Simulation summary

compound; space group; system; functional; remark; result
Fr3Bi; Fm-3m; (1 1 0) facet, t_film = 13.3 Å; BEEF-vdW; doubtful; density of electronic states g(E) within roughly 0.2 eV on either side of the Fermi level 0.897 states/eV per atom
Cu2O3 (dicopper trioxide); Fdd2; (0 1 0) facet, t_film = 5.9 Å; PBEsol; -; surface energy 1.17 J/m2
Co2ZrSi2; I4/mmm; substitutional bismuth impurity at the zirconium site (Bi_Zr), on 1 of 5 sublattice sites; r²SCAN; -; energy of substitution 5.07 eV
LaIrSn3; I4mm; (1 0 0) facet, t_film = 4.8 Å; HSE12s; doubtful: it includes the strain energy of another functional's geometry; surface energy 0.88 J/m2